C49 titanium disilicide in Cmcm, (0 0 1) surface plane, 8.9 Å thick film; PET-OMat-S (machine-learned potential); γ<sub>surf</sub> 1.65 J m-2
NbAs in I41md, (110) surface, 3.6 Å film; optB88-vdW (remark: doubtful: it includes the strain energy of another functional's geometry); γ<sub>surf</sub> 1.76 J m-2
TiMo in Cmmm, (100) surface, 10.9 Å film; LDA; γ<sub>surf</sub> 2.87 J m-2
Nb3B2 in P4/mbm, (100) surface, 9.2 Å film; PBEsol; γ<sub>surf</sub> 3.47 J m-2
L11 silver antimony telluride, (11-20) surface plane, 8.6 Å thick film; PBEsol; γ<sub>surf</sub> 0.43 J m-2
Mg2Si in Fm-3m, (111) surface, 18.3 Å film; MACE-MPA-0 (machine-learned potential); γ<sub>surf</sub> 0.65 J m-2
ZrSi2-type hafnium digermanide, (0 0 1) surface plane, 9.4 Å thick film; r2SCAN; γ<sub>surf</sub> 1.22 J m-2
Si2CGe in R3m, (11-20) surface, 8.4 Å film; revPBE (remark: doubtful: it includes the strain energy of another functional's geometry); γ<sub>surf</sub> 0.26 J m-2
Co2NiSi6 in Immm, (100) surface, 3.8 Å film; PBE; γ<sub>surf</sub> 1.51 J m-2
Sc2Ta2GaAs in F222, (110) surface, 6.8 Å film; r2SCAN+D3(BJ) (remark: doubtful: it includes the strain energy of another functional's geometry); γ<sub>surf</sub> 2.30 J m-2
Al<sub>2</sub>CoRh in P4/mmm, (1 1 0) surface plane, 8.3 Å thick film; MACE-MPA-0 (machine-learned potential); γ<sub>surf</sub> 1.94 J m-2
α-Ga2O3 in R-3c, (0001) surface, 13.4 Å film; MACE-MPA-0 (machine-learned potential); γ<sub>surf</sub> 0.99 J m-2
RbCsClI in R3m, (11-20) surface plane, 5.1 Å thick film; vdW-DF-cx (remark: doubtful: it includes the strain energy of another functional's geometry); γ<sub>surf</sub> 0.23 J m-2
Sn<sub>2</sub>Si<sub>3</sub>C<sub>4</sub>Ge in P3m1, (11-20) surface plane, 5.2 Å thick film; PBE; γ<sub>surf</sub> 1.11 J m-2
wurtzite copper(I) chloride, (10-10) surface plane, 9.9 Å thick film; r2SCAN (remark: doubtful: the cells may differ in a second way, such as a distortion that only some of them made, so their differences needn't come from the stated change); γ<sub>surf</sub> -0.03 J m-2
Al3N2P in Imm2, (100) surface, 8.4 Å film; PBE; γ<sub>surf</sub> 1.12 J m-2
rock-salt magnesium selenide in Fm-3m, (1 1 0) surface plane, 5.8 Å thick film; WC (remark: doubtful: it includes the strain energy of another functional's geometry); γ<sub>surf</sub> 0.95 J m-2
AgCoAl in I4mm, (110) surface, 6.1 Å film; MACE-MPA-0 (machine-learned potential); γ<sub>surf</sub> 1.43 J m-2
ordered Sn<sub>0.5</sub>Si<sub>0.5</sub>O<sub>2</sub> in Cmmm, (0 1 0) surface plane, 6.4 Å thick film; SevenNet-0+D3(BJ) (machine-learned potential); γ<sub>surf</sub> 1.25 J m-2
fluorite cadmium fluoride, (1 1 1) surface plane, 12.5 Å thick film; PBEsol; γ<sub>surf</sub> 0.39 J m-2
ordered In<sub>0.25</sub>Ga<sub>0.75</sub>As in Cm, (0 1 0) surface plane, 8.2 Å thick film; SevenNet-l3i5+D3(BJ) (machine-learned potential); γ<sub>surf</sub> 0.69 J m-2
GaBNSb in P3m1, (11-20) surface plane, 5.2 Å thick film; PBEsol; γ<sub>surf</sub> 0.40 J m-2
fcc cobalt, (1 1 0) surface plane, 15.0 Å thick film; PBE; γ<sub>surf</sub> 2.44 J m-2; vs expt.: Co (Fm-3m): mean surface energy 2.282 J/m² (high temperature, near melting point)
ScInN2 in R-3m, (11-20) surface, 9.9 Å film; PBEsol (remark: doubtful: it includes the strain energy of another functional's geometry); γ<sub>surf</sub> 2.14 J m-2
FeCoB2 in Pmc21, (010) surface, 7.9 Å film; PBEsol (remark: doubtful: it includes the strain energy of another functional's geometry); γ<sub>surf</sub> 3.76 J m-2
Zn<sub>2</sub>CdMgS<sub>4</sub> in P3m1, (11-20) surface plane, 3.9 Å thick film; PBE+D3(BJ) (remark: doubtful: it includes the strain energy of another functional's geometry); γ<sub>surf</sub> 0.63 J m-2
Ga<sub>2</sub>InSb<sub>3</sub> in P3m1, (11-20) surface plane, 4.4 Å thick film; PBEsol; γ<sub>surf</sub> 0.41 J m-2
YNi2Si2 in I4/mmm, (100) surface, 3.9 Å film; PET-MAD-S 1.6 (machine-learned potential); γ<sub>surf</sub> 1.84 J m-2
WSiGe in Pmmn, (0 1 0) surface plane, 12.1 Å thick film; PET-MAD-S 1.6 (machine-learned potential); γ<sub>surf</sub> 1.66 J m-2
Nb<sub>5</sub>TaN<sub>6</sub> in P-62m, (10-10) surface plane, 13.3 Å thick film; PBE; γ<sub>surf</sub> 2.85 J m-2
wurtzite zinc sulfide in P6<sub>3</sub>mc, (10-10) surface plane, 13.3 Å thick film; PBE+D3 (remark: doubtful: it includes the strain energy of another functional's geometry); γ<sub>surf</sub> 0.63 J m-2
W2GeSi in P-6m2, (11-20) surface, 4.7 Å film; r2SCAN; γ<sub>surf</sub> 2.01 J m-2